With hybrid DFT (HSE06), we obtain for triclinic sodium orthoplumbate [P-1] a calculated minimum direct band gap of 2.82 eV, a calculated Eg (with SOC) of 2.82 eV and a calculated minimum direct band gap with spin-orbit coupling of 2.82 eV.
With r²SCAN+rVV10, we obtain for rhombohedral KCePo2 [R-3m] a calculated minimum direct band gap of 1.02 eV and a calculated Eg (with SOC) of 0.93 eV.
Calculations on monoclinic Tl3Tb2BiSe6 [C2/m] with hybrid DFT (HSE06) (remark: 4f levels left out) yield a calculated minimum direct band gap of 2.02 eV.
With hybrid DFT (HSE06), we obtain for monoclinic KAlP4O12 [C2/m] a calculated minimum direct band gap of 7.26 eV and a calculated Eg (with SOC) of 7.26 eV.
Calculations on orthorhombic RbLiThTe3 [Cmcm] with hybrid DFT (HSE06) yield a calculated minimum direct band gap of 2.34 eV, a calculated Eg (with SOC) of 2.00 eV and a calculated minimum direct band gap with spin-orbit coupling of 2.14 eV.
With hybrid DFT (HSE06), we obtain for trigonal LiMnAlF6 [P-31c] a calculated minimum direct band gap of 6.79 eV.
With GW (G₀W₀@r²SCAN), we obtain for orthorhombic lanthanum indate a calculated minimum direct band gap of 4.70 eV, a quasiparticle weight at the valence band maximum of 0.78, a Z_CBM of 0.83, a calculated Eg (with SOC) of 4.70 eV and a calculated minimum direct band gap with spin-orbit coupling of 4.70 eV.
Calculations on cubic Y2SnS4 [Fd-3m] with hybrid DFT (HSE06) yield a calculated minimum direct band gap of 2.04 eV, a calculated Eg (with SOC) of 1.94 eV and a calculated minimum direct band gap with spin-orbit coupling of 2.00 eV.
Calculations on triclinic C9H22ClNO6 [P-1] with hybrid DFT (HSE06) yield a calculated minimum direct band gap of 7.43 eV and a calculated Eg (with SOC) of 7.43 eV.
Calculations on tetragonal KFeAs [P4/nmm] with r²SCAN+rVV10 yield a calculated minimum direct band gap of 0.65 eV.
With hybrid DFT (HSE06), we obtain for rhombohedral CrTa3(PO4)6 [R3] a calculated minimum direct band gap of 4.78 eV and a calculated Eg (with SOC) of 4.71 eV.
With hybrid DFT (HSE06), we obtain for Cs2BaPu2O7 [I4/mmm] a calculated minimum direct band gap of 2.92 eV.
Calculations on MgZnSe2 [Pmc21] with GW (G₀W₀@r²SCAN) yield a calculated minimum direct band gap of 3.60 eV, a quasiparticle weight at the valence band maximum of 0.79, a Z_CBM of 0.82, a calculated Eg (with SOC) of 3.48 eV and a calculated minimum direct band gap with spin-orbit coupling of 3.48 eV.
Calculations on trigonal BiCrUO6 [P-31c] with r²SCAN+U yield a calculated minimum direct band gap of 1.79 eV and a calculated Eg (with SOC) of 1.56 eV.
With hybrid DFT (HSE06), we obtain for NaPuO3 [Pnma] a calculated minimum direct band gap of 1.94 eV.
With hybrid DFT (HSE06), we obtain for triclinic Cs2Li2TiO4 [P-1] a calculated minimum direct band gap of 5.71 eV and a calculated Eg (with SOC) of 5.58 eV.
With hybrid DFT (HSE06), we obtain for orthorhombic MnSnOCl2 [Cmcm] a calculated minimum direct band gap of 3.83 eV and a calculated Eg (with SOC) of 3.63 eV.
With hybrid DFT (HSE06), we obtain for rhombohedral KBa2IO6 [R-3] a calculated minimum direct band gap of 5.06 eV, a calculated Eg (with SOC) of 4.84 eV and a calculated minimum direct band gap with spin-orbit coupling of 5.07 eV.
Calculations on trigonal LaPdSbO6 [P312] with hybrid DFT (HSE06) yield a calculated minimum direct band gap of 3.56 eV, a calculated Eg (with SOC) of 3.50 eV and a calculated minimum direct band gap with spin-orbit coupling of 3.51 eV.
Calculations on triclinic C36H12F4N4 [P-1] with hybrid DFT (HSE06) yield a calculated minimum direct band gap of 0.79 eV and a calculated Eg (with SOC) of 0.77 eV.
With r²SCAN+U+rVV10, we obtain for Tl2LaMnBr8 [P-1] a calculated minimum direct band gap of 0.40 eV and a calculated Eg (with SOC) of 0.16 eV.
Calculations on orthorhombic C3H6ClN3O4 [Cmc2_1] with hybrid DFT (HSE06) yield a calculated minimum direct band gap of 3.85 eV and a calculated Eg (with SOC) of 3.73 eV.
Calculations on triclinic C3H10Cl5Hg2N [P-1] with hybrid DFT (HSE06) yield a calculated minimum direct band gap of 4.25 eV, a calculated Eg (with SOC) of 4.14 eV and a calculated minimum direct band gap with spin-orbit coupling of 4.23 eV.
With hybrid DFT (HSE06), we obtain for Ba3B10O17Br2 [C2/c] a calculated minimum direct band gap of 5.85 eV and a calculated Eg (with SOC) of 5.80 eV.
Calculations on monoclinic C3H6BiN9O [P2_1/c] with hybrid DFT (HSE06) yield a calculated minimum direct band gap of 3.75 eV, a calculated Eg (with SOC) of 3.02 eV and a calculated minimum direct band gap with spin-orbit coupling of 3.11 eV.
With hybrid DFT (HSE06), we obtain for monoclinic EuRh(PO4)2 [C2/m] a calculated minimum direct band gap of 0.57 eV.
With hybrid DFT (HSE06), we obtain for triclinic K2Cu(SeO4)2 [P-1] a calculated minimum direct band gap of 4.63 eV.
Calculations on MgScO(BO3) [Pnma] with hybrid DFT (HSE06) yield a calculated minimum direct band gap of 6.42 eV and a calculated Eg (with SOC) of 6.42 eV.
Calculations on monoclinic CsCeReN4 [P2_1/m] with hybrid DFT (HSE06) yield a calculated minimum direct band gap of 2.45 eV, a calculated Eg (with SOC) of 2.31 eV and a calculated minimum direct band gap with spin-orbit coupling of 2.35 eV.
Calculations on Sr3Cu2O4I2 [I4/mmm] with r²SCAN+U+rVV10 yield a calculated minimum direct band gap of 0.87 eV and a calculated Eg (with SOC) of 0.50 eV.
Calculations on tetragonal ordered AlAs0.5P0.5 [P-4m2] with GW (G₀W₀@r²SCAN) yield a calculated minimum direct band gap of 2.50 eV, a quasiparticle weight at the valence band maximum of 0.78, a Z_CBM of 0.80, a calculated Eg (with SOC) of 2.22 eV and a calculated minimum direct band gap with spin-orbit coupling of 2.44 eV.
Calculations on CaMnSnBr6 [P-31c] with hybrid DFT (HSE06) yield a calculated minimum direct band gap of 3.55 eV and a calculated Eg (with SOC) of 3.33 eV.